{"compound": "alpha-quartz SiO2", "space_group": "P3221", "system": "Hf on Si's site next to a vacancy of O, charge +1, spin 1/2, about C1 symmetry, nucleus: O with 2 Si at 1.59 to 1.65 Å, 1.59 Å from the atom with the most spin", "method": "r2SCAN on HSE06 geometries", "remark": "this charge is never the stable one; in a test radical the isotropic part was over 25% off the all-electron value", "isotropic ¹⁷O hyperfine coupling a [MHz]": -60.5, "axial ¹⁷O hyperfine coupling b (A∥ = a + 2b) [MHz]": -12.9}
{"compound": "monoclinic hafnium dioxide", "space_group": "P21/c, no. 14", "system": "N_O-N_O associate, charge +1, spin 1/2, on the O site with 3 Hf at a mean 2.08 Å and the O site with 3 Hf at a mean 2.08 Å, about C1 symmetry, nucleus: O with 3 Hf at 2.05 to 2.11 Å, 2.72 Å from the atom with the most spin", "method": "PBEsol on HSE06 geometries", "isotropic ¹⁷O hyperfine coupling a [MHz]": -5.90, "axial ¹⁷O hyperfine coupling b (A∥ = a + 2b) [MHz]": -3.89, "quadrupole coupling eQVzz/h of ¹⁷O [MHz]": -0.67, "net spin on the atom (in its Voronoi cell) [electrons]": 0.024}